First-principles data

crystal; case; functional; remark; result
amorphous oxide with a metal composition of In:Ga:Zn = 1:3:2; "O atom (bonded to 3 Ga; 2.86 Å from the defect) at an O vacancy (charge +2; the missing O was bonded to 3 Ga; nearest metals Ga at 1.9 Å, Ga at 2.1 Å, Ga at 2.4 Å, Ga at 3.3 Å and Ga at 3.3 Å)"; HSE06 on r2SCAN geometries; "such values missed their lab check; a learned potential made the glass; includes a lasting rearrangement of the glass"; C_Q (e²qQ/h) of ¹⁷O 5.35 MHz
amorphous oxide with a metal composition of In:Ga:Zn = 3:1:1; "O atom (bonded to 3 In and 1 Ga; 3.11 Å from the defect) at an O vacancy (charge 0; the missing O was bonded to 1 In and 2 Ga; nearest metals In at 1.5 Å, Ga at 1.6 Å, Ga at 2.4 Å, Zn at 2.7 Å and In at 3.4 Å)"; r2SCAN; "such values missed their lab check; a learned potential made the glass"; "C_Q (e²qQ/h) of ¹⁷O 3.66 MHz; asymmetry parameter of the nuclear quadrupole interaction 0.54"
amorphous oxide with a metal composition of In:Ga:Zn = 2:3:1; O atom (bonded to 1 In, 2 Ga and 1 Zn at 1.91 to 2.34 Å), defect-free, quenched sample 8; HSE06 on r2SCAN geometries; "such values missed their lab check; a learned potential made the glass; the sign means little, as η is near 1"; C_Q (e²qQ/h) of ¹⁷O -1.99 MHz
a-Ga-Zn-O (cation ratio Ga:Zn = 5:1); "O atom (bonded to 3 Ga and 1 Zn; to 2 Ga and 1 Zn without the defect; 2.84 Å from the defect) at interstitial H (charge -1; as H on metal; nearest metals Ga at 1.5 Å, Zn at 2.0 Å, Ga at 3.0 Å, Ga at 3.3 Å and Ga at 3.3 Å)"; r2SCAN; "such values missed their lab check; a learned potential made the glass; usually not the lowest form at this charge; includes a lasting rearrangement of the glass"; "C_Q (e²qQ/h) of ¹⁷O 3.46 MHz; asymmetry parameter of the nuclear quadrupole interaction 0.58"
a-In-Zn-O (cation ratio In:Zn = 1:2); "O atom (bonded to 2 In and 2 Zn; 3.05 Å from the defect) at an O vacancy holding one H (charge -1; as H on metal; the missing O was bonded to 2 In and 2 Zn; nearest metals In at 1.9 Å, Zn at 2.1 Å, Zn at 2.1 Å, In at 2.2 Å and Zn at 3.5 Å)"; HSE06 on r2SCAN geometries; "such values missed their lab check; a learned potential made the glass; it may ionize in a larger cell; metals trap two of the electrons, and in HSE06 such forms are almost never as stable as charge +1"; C_Q (e²qQ/h) of ¹⁷O -2.23 MHz
amorphous oxide with a metal composition of In:Ga:Zn = 10:1:1; "O atom (bonded to 3 In and 1 Ga; 3.02 Å from the defect) at an O vacancy (charge 0; the missing O was bonded to 2 In, 1 Ga and 1 Zn; nearest metals In at 1.4 Å, Ga at 1.7 Å, In at 2.5 Å, Zn at 2.6 Å and In at 3.5 Å)"; r2SCAN; "such values missed their lab check; a learned potential made the glass"; "C_Q (e²qQ/h) of ¹⁷O -1.75 MHz; asymmetry parameter of the nuclear quadrupole interaction 0.41"
amorphous Ga-Zn oxide (Ga:Zn = 1:5); "O atom (bonded to 4 Zn; 3.74 Å from the defect) at an O vacancy (charge +2; the missing O was bonded to 4 Zn; nearest metals Zn at 1.6 Å, Zn at 1.9 Å, Zn at 2.2 Å, Zn at 2.5 Å and Zn at 3.1 Å)"; HSE06 on r2SCAN geometries; "such values missed their lab check; a learned potential made the glass; includes a lasting rearrangement of the glass; the sign means little, as η is near 1"; C_Q (e²qQ/h) of ¹⁷O 1.47 MHz
a-Ga-Zn-O (cation ratio Ga:Zn = 1:1); "O atom (bonded to 1 Ga and 3 Zn; 3.54 Å from the defect) at interstitial H (charge +1; as a hydroxyl; nearest metals Zn at 2.3 Å, Ga at 2.3 Å, Zn at 2.4 Å, Ga at 2.6 Å and Ga at 2.6 Å)"; LAK on r2SCAN geometries; "such values missed their lab check; a learned potential made the glass"; C_Q (e²qQ/h) of ¹⁷O 2.80 MHz